MACE-MPA-0 (machine-learned potential) gives CoCu3Al6 (P3m1) (-1% uniaxial strain along [1-100]) a volume of 14.3 Å³/atom.
HSE06 hybrid DFT gives indium tantalate (Cmcm, orthorhombic) (-2.4% equibiaxial strain in (001), other strain components zero) a computed band gap of 4.68 eV.
PET-OMat-S (machine-learned potential) gives ErRu2GeC (Cmcm, orthorhombic) (remark: without LO-TO splitting) a highest zone-center phonon frequency of 926 cm-1.
r2SCAN meta-GGA predicts that MgZrAg (P4/nmm) has an elastic constant C33 of 94.44 GPa, an elastic constant C44 of 64.73 GPa, a Poisson's ratio (Hill average) of 0.265, a longitudinal speed of sound in a polycrystal of 4.610 km/s, a transverse speed of sound in a polycrystal of 2.608 km/s and an elastic Debye temperature of 316.1 K.
HSE06 hybrid DFT gives SiO2 (P6222) a computed band gap of 7.49 eV. In the lab, SiO2 (phase not stated) shows a band gap of 9.0 eV (300 K).
PBEsol+D3(BJ) predicts that NaAlSi (P4/nmm, tetragonal) has a density of states within about 0.2 eV of the Fermi level of 0.151 states/eV per atom.
DFT (PBEsol) predicts that Nb2Ni5Al (Pmmm, orthorhombic) has a density of states within about 0.2 eV of the Fermi level of 1.202 states/eV per atom.
vdW-DF2 gives NbV5C2As2 (Amm2, orthorhombic) a computed band gap of 0.00 eV.